{"formula": "barium ruthenium nickel arsenide (BaRuNiAs2)", "sg": "I-4m2, #119", "case": "V(Ru)^0, 25-atom cell", "xc": "r²SCAN", "average outward displacement of the defect's nearest neighbors [Å]": -0.166, "maximum change in position of a host atom [Å]": 0.175}
{"formula": "S1 Se1 Ti1", "sg": "P-3m1, #164", "case": "two-dimensional structure, 1 layer", "xc": "PBE+D3(BJ)", "ionization potential (IP) [eV]": 6.15}
{"formula": "In5P3As2", "sg": "Cm", "case": "Sn substituting for In (site 3 of 3), 1 in 15", "xc": "r²SCAN", "remark": "doubtful", "substitution energy [eV]": 1.34}
{"formula": "intermetallic AuInSn", "sg": "R-3m, #166", "case": "(0001) facet, 7.6 Å film", "xc": "PBE+D3(BJ)", "density of states within about 0.2 eV of the Fermi energy [states/eV per atom]": 0.542}
{"formula": "ordered Zr0.4Ti0.6N", "sg": "R-3m, #166", "case": "O(N) (next to 6 Ti), 5% O", "xc": "PBEsol", "density of states within about 0.4 eV of the Fermi energy [states/eV per atom]": 0.377}
{"formula": "S1 Se5 Ti2 Zr1", "sg": "P3m1, #156", "xc": "PBE", "density of states within about 0.4 eV of the Fermi energy [states/eV per atom]": 0.267}
{"formula": "Mo1 Na1 O1 S1", "sg": "R3m, #160", "case": "(11-20) facet, 7.6 Å film", "xc": "PBE", "electron work function [eV]": 2.71}
{"formula": "As1 Cu1 Si1 Zr1", "sg": "P4/nmm, #129", "case": "Sn(As), 1 in 8", "xc": "PBE", "density of states within about 0.4 eV of the Fermi energy [states/eV per atom]": 0.222}